First-principles data

At the OFR2 level, Ti4Fe4Co3IrIn4 in P-43m (remark: doubtful: it includes the strain energy of another functional's geometry) shows an energy of mixing from TiFeIrIn and TiFeCoIn in the F-43m structure of 4.276 meV/atom.